DFT results

Q: What does r2SCAN meta-GGA give for tetragonal RuCu₃Al₄ (space group P4/mmm) (remark: without LO-TO splitting)?
A: The highest zone-center phonon is 420 cm-1.

Q: What does r2SCAN meta-GGA give for tetragonal Ba₁₀CaLa (space group I4/mmm) (remark: without LO-TO splitting)?
A: The highest zone-center phonon is 106 cm-1.

Task: estimate the rev-vdW-DF2 result for HfGeS (space group P4/nmm).
Answer: density of states within about 0.2 eV of the Fermi level 0.176 states/eV per atom

Q: What does PET-OMat-S (machine-learned potential) give for cubic CrIr₃ (space group Pm-3m) (+0.75% biaxial strain parallel to (110))?
A: The energy relative to the unstrained cell is 3.318 meV/atom and the mean in-plane stress, positive in tension is 5.021 GPa.